Calculated properties

According to PBEsol on HSE06 geometries, the O vacancy complexed with a Zr-on-Si substitution in low quartz (SiO₂) (charge +1, spin 1/2, about C1 symmetry, nucleus: O with 2 Si at 1.60 to 1.61 Å, 3.83 Å from the atom with the most spin) (remark: this charge is never the stable one) has an isotropic ¹⁷O hyperfine coupling a of -3.42 MHz, an axial ¹⁷O hyperfine coupling b (A∥ = a + 2b) of -0.88 MHz, a quadrupole coupling eQVzz/h of ¹⁷O of -5.07 MHz and a net spin on the atom (in its Voronoi cell) of 0.005 electrons.

At the HSE06 level, the O self-interstitial in Hf1 O2 [No. 29] (charge -1, spin 1/2, about C1 symmetry, nucleus: O with 3 Hf at 2.01 to 2.22 Å, 3.93 Å from the atom with the most spin) (remark: this charge is never the stable one; the electron may be partly the host's own) shows an isotropic ¹⁷O hyperfine coupling a of -2.22 MHz, an axial ¹⁷O hyperfine coupling b (A∥ = a + 2b) of -3.17 MHz, a quadrupole coupling eQVzz/h of ¹⁷O of 2.07 MHz, a field-gradient asymmetry η of 0.26, a net spin on the atom (in its Voronoi cell) of 0.016 electrons and a net p spin on the atom (in its PAW sphere) of 0.014 electrons.

At the HSE06 level, interstitial O in alpha-Al2O3 [R-3c] (charge +1, spin 1/2, about C1 symmetry, nucleus: O with 4 Al at 1.87 to 1.99 Å, 2.34 Å from the atom with the most spin) shows an isotropic ¹⁷O hyperfine coupling a of -7.03 MHz, an axial ¹⁷O hyperfine coupling b (A∥ = a + 2b) of -6.89 MHz, a quadrupole coupling eQVzz/h of ¹⁷O of 2.02 MHz, a field-gradient asymmetry η of 0.67, a net spin on the atom (in its Voronoi cell) of 0.036 electrons and a net s spin on the atom (in its PAW sphere) of 0.001 electrons.